Computed values

Crystal; Symmetry; Case; Theory; Remark; Result
Al0.75Sc0.25N in the flat-layer P6_3/mmc-type hexagonal structure (planarity imposed), cation sites 6.25% occupied by Hf and 2.08% vacant for charge neutrality; -; clamped to the wurtzite phase's (0001) plane at 0% biaxial strain, one quasi-random Al32Sc12Hf3N48 cell; HSE06 on r2SCAN+rVV10 geometries; this method missed its lab check; calculated band-gap energy (counting any defect levels) 2.72 eV
reaction Ni(PF3)* → Ni* + PF3* on Ni-terminated δ-Ni2Si(100) (axes b < a < c) precovered with 15.3 Si per nm²; -; 1.05 nm² cell; optB88-vdW//rev-vdW-DF2; this method puts whole depositions too far uphill; reaction energy relative to isolated adsorbed species, without coadsorbate interactions 0.87 eV
Si(100)-p(2×2) buckled-dimer surface, adsorbate-free; -; reaction SiH(NMe2)3 → SiH(NMe2)2* + NMe2* (dissociative adsorption), 1.18 nm² cell; HSE06-D3(BJ)//r2SCAN+rVV10; "not checked against measurements; other bonds change too"; reaction energy ΔE_r with respect to the isolated reactants -2.98 eV
ferroelectric lithium tantalate; -; Au dopant on a Li site; DD-RSH-CAM; -; "shortest Au–O bond length, q = +4 1.95 Å; Au off-site displacement, q = +4 0.32 Å; shortest Au–O bond length, q = +3 1.98 Å; Au off-site displacement, q = +3 0.27 Å; shortest Au–O bond length, q = +2 1.96 Å; Au off-site displacement, q = +2 0.73 Å"
amorphous In-Zn-O with In:Zn = 1:3; -; "O atom (neighbours Zn at 1.87 Å (which has 4 O), Zn at 1.88 Å (4 O), Zn at 1.93 Å (4 O); 2.94 Å from the defect) at an O vacancy (charge 0; the missing O was bonded to 2 In and 1 Zn; nearest metals In at 2.0 Å, In at 2.1 Å, Zn at 2.6 Å, Zn at 2.8 Å and Zn at 3.4 Å), 1 eV broadening, energy scale calibrated to ZnO's measured peak"; LAK with a full core hole on r2SCAN geometries; "not checked against measurements; a learned potential made the glass; it may ionize in a larger cell"; "O K-edge XANES peak height (absolute cross section, peak 1 of 3) 1.00 Mb; oxygen K-edge photoabsorption cross section at peak 2 of 3 0.55 Mb; absolute height of the 3rd of 3 oxygen K-edge absorption peaks 0.50 Mb"
the gas-phase protolysis NbH3Cl2 + H2 → NbH4Cl + HCl; -; -; collision-limit rate theory on r2SCAN-D4//ωB97X-D3(BJ); "the same calculation in ωB97M-V missed its lab check on rates; no saddle was found, and the real rate may be far lower"; "upper bound on log10(k_∞/cm³ molecule⁻¹ s⁻¹) at 100 °C -37.1; upper bound on log10(k_∞/cm³ molecule⁻¹ s⁻¹) at 200 °C -30.8; upper bound on log10(k_∞/cm³ molecule⁻¹ s⁻¹) at 300 °C -26.7; upper bound on log10(k_∞/cm³ molecule⁻¹ s⁻¹) at 400 °C -23.9"
single Mo adatom on Cl-covered Pt(111) (θ_Cl = 0.25 ML); -; -; PBEsol; "not checked against measurements; a lower route may have been missed; it has partly or wholly broken a bond of the surface; the clean slab's structure differs between functionals; the added element's arrangement is assumed"; hopping diffusion barrier E_hop along the lowest-barrier direction 0.484 eV
TS1 for Si–N bond cleavage in Si(OH)3–NHSi(NH2)3 (silicon nitride cluster model) by OH⁻ in water; -; "3 further explicit waters, etchant at 1 mol/L, associative path; at this point: Si-O forms"; ωB97M-V/SMD//B3LYP-D4; -; "Si-N WBO (bond to leaving group) 0.75; charge of the central Si in Knizia's intrinsic atomic orbital scheme 1.84 e; q_IAO(leaving N) -1.20 e; Wiberg bond index (WBI) for the incipient Si–O bond 0.24"
NH2 adsorbed on Ir(111) precovered with 1.9 CH2CHCH2 per nm²; -; 1.03 nm² cell; rev-vdW-DF2; -; "q_Bader(ads) -0.23 e; work function change upon adsorption, ΔΦ -0.37 eV; highest unscaled harmonic adsorbate frequency ω_max 3420 cm⁻¹"
loss of one H atom from adsorbed CH3CH(CH3)OH to the Mo(110) surface, leaving CH3CH(CH2)OH* and H*, at a PF3 precoverage of 3.6 per nm²; -; 1.12 nm² cell; harmonic transition-state theory on optB88-vdW//rev-vdW-DF2; "the same calculation in rev-vdW-DF2 missed its lab check on clean surfaces' barriers; any barrier to entering the layer is left out; may be too fast, as any rise to the separated fragments isn't counted"; log10 of the reactive sticking coefficient at 300 °C, neglecting site blocking by the layer 0.0
gas-phase SnH2Cl2···BH3 adduct formed prior to ligand exchange to SnH3Cl and BH2Cl; -; singlet; ωB97X-D3(BJ); -; "Sn-Cl internuclear distance for the bond broken in going from reactants to products 2.29 Å; Sn–Cl Mayer BO (bond cleaved in the reaction) 1.02; B-H internuclear distance for the bond broken in going from reactants to products 1.24 Å; B–H Mayer BO (bond cleaved in the reaction) 0.71; Sn–H separation for the bond created by the reaction 2.11 Å; Sn–H Mayer BO (bond made in the reaction) 0.23"
zinc telluride (ZnTe); F-43m; (110) slab, 19.5 Å slab, relaxed in the 1×1 cell, cut between atomic planes 2.16 Å apart, with Zn and Te outermost on both sides, for the Zn atom 0.73 Å below the outermost atom; r2SCAN; -; "vertical shift from the bulk lattice site (positive towards the vacuum) -0.53 Å; in-plane displacement from the bulk position 0.44 Å; Bader charge 0.56 e; shortest zinc-tellurium distance 2.585 Å"
O/GaAs(110) with 8.9 O atoms nm⁻² adsorbed on the originally clean surface; -; 1.35 nm² cell; r2SCAN+rVV10; "a rebuilt layer, which a real surface needn't reach; this method missed its lab check on level shifts"; E_vac(modified) − E_vac(unmodified), each relative to the potential deep in the slab 0.12 eV
HCN adsorbed on Al/Cu-terminated θ-CuAl2(101); -; -; r2SCAN+rVV10//rev-vdW-DF2; the same calculation in rev-vdW-DF2 missed its lab check on binding energies; "Gibbs adsorption energy within the harmonic approximation at 200 °C and 10 Pa -0.30 eV; Gibbs adsorption energy within the harmonic approximation at 300 °C and 10 Pa -0.04 eV; Gibbs adsorption energy within the harmonic approximation at 400 °C and 10 Pa 0.22 eV"
amorphous Ga-Zn-O with Ga:Zn = 5:1; -; "Ga atom (bonded to 4 O; 2.89 Å from the defect) at an O vacancy (charge +2; the missing O was bonded to 3 Ga; nearest metals Ga at 2.0 Å, Ga at 2.1 Å, Ga at 2.7 Å, Ga at 2.9 Å and Ga at 3.3 Å)"; HSE06 on r2SCAN geometries; "such values missed their lab check; a learned potential made the glass; includes a lasting rearrangement of the glass"; gallium-71 quadrupolar coupling C_Q 14.9 MHz
loss of one H atom from adsorbed HCOOH to the Rh(211) surface, leaving COOH* and H*, at a CO precoverage of 9.4 per nm²; -; 1.07 nm² cell; rev-vdW-DF2; "this method missed its lab check on clean surfaces' barriers; the barrier may be too high, as the path starts above the reactants' lowest state"; "activation barrier relative to the adsorbed reactant 0.98 eV; difference in gas-referenced transition-state energy between the covered and clean surfaces (covered − clean) 1.06 eV"
tantalum diboride (TaB2); P6/mmm; interstitial Pt (Pt_i) diffusion; PBEsol on r2SCAN geometries; not checked against measurements; "migration energy in the (001) plane 4.52 eV; upper bound on the 3D migration barrier 5.05 eV; highest saddle-point energy along the Pt diffusion path relative to bulk Pt 11.20 eV; relative energy of the true interstitial configuration, referenced to the most stable configuration with the atom on a host site 4.90 eV; direct interstitial hopping barrier (no intermediate substitutional configuration) 0.10 eV"
silanol-terminated SiO2 (α-cristobalite, (101) face) with 4.9 single ≡Si–OH sites per nm²; -; "O atom (in C3H9O4Si; bonded to 2 O) of the adsorbed product of the step O-SiHMe(OEt)* + O3 → O-SiH(OEt)(OOOMe)* (earlier: SiHMe(OEt)2 binds at O-H and loses OEt as EtOH), coverage 0.61 per nm²"; r2SCAN ΔSCF on r2SCAN+rVV10 geometries; "its lab check passed, but had no case like this; the product may have lower forms; less sure, as electrons probably drifted into a level that the hole pulls down"; "E_B(O 1s) (adsorbate-free surface E_vac = 0, calibrated to one experimental line) 540.50 eV; E_B(O 1s) − E_B(substrate O 1s) 2.53 eV; O 1s final-state shift vs. the substrate line -0.51 eV"
A-type lanthanum oxide; -; C dopant on an O site, net spin 2 μB at charge 0 and 1 μB at charge -1; r2SCAN; such energies were too low in their lab check; "E_em^vert (e⁻ capture, initial q = 0) 1.22 eV; vertical defect-to-conduction-band transition energy, initial charge -1 2.61 eV"
splitting of surface-bound (CH3)2NNH2 into surface-bound CH3N(CH2)NH2 and one H adatom on Ru(0001) with C6H5C2H5 preadsorbed at an areal density of 1.3 nm⁻²; -; 1.59 nm² cell, PhEt: ethylbenzene; harmonic transition-state theory on RPBE//rev-vdW-DF2; may be too fast, as any rise to the separated fragments isn't counted; "log10 k_fwd (s⁻¹) at 200 °C 1.0; log10 k_fwd (s⁻¹) at 300 °C 3.0; log10 k_fwd (s⁻¹) at 400 °C 4.5"
the reaction Ti(C6H6)2* → Ti(C6H6)* + C6H6* on Si-terminated C54-TiSi2(111) precovered with 8.8 Cl per nm²; -; 1.82 nm² cell; r2SCAN+rVV10//rev-vdW-DF2; "the same calculation in rev-vdW-DF2 missed its lab check on clean surfaces' barriers; the layer has a lower arrangement that the search missed; the barrier may be far too high, as the path may not begin at the reactant's lowest pose; the surface itself rearranges; the layer rearranges into a higher form than its reference, and a lower one may exist; may include a further rebuilding of the surface; any barrier to entering the layer is left out; DFT didn't follow the whole path"; TS energy vs. gas-phase reactant -1.15 eV
bare GaN(10-10); -; "F atom (bonded to C; F-C 1.36 Å; one of 2 alike) of intact adsorbed hexafluorobutadiene, coverage 1.01 per nm²"; HSE06 ΔSCF on r2SCAN+rVV10 geometries; its lab check passed, but had no case like this; E_B(F 1s) (adsorbate-free surface E_vac = 0, calibrated to one experimental line) 690.53 eV
amorphous InGaZnO4 with 6.9 OH per nm²; -; band of the Ga-O stretch of OH bonded to Ga (one mode per cell) at the reacting site before the step O-SiH2(NHtBu)* + H2O → O-SiH2(OH)* + tBuNH2 (earlier: SiH2(NHtBu)2 binds at O-H and loses NHtBu as tBuNH2), 1.2 nm² cell; rev-vdW-DF2; "such values missed their lab check in r2SCAN+rVV10; one small patch, and a learned potential made the glass"; harmonic frequency 590 cm⁻¹
H-passivated diamond(111) surface, with every outermost C atom capped by one H; -; ordered monolayer of the alkyne C6H10 (C-H* + R-C≡CH → C-CH=CHR*, R = butyl), 4.56 molecules per nm², 1 per cell; r2SCAN+rVV10 on rev-vdW-DF2 geometries; not checked against measurements; average reaction energy per adsorbate (uncoated surface and gas as reference, negative = favourable) -1.58 eV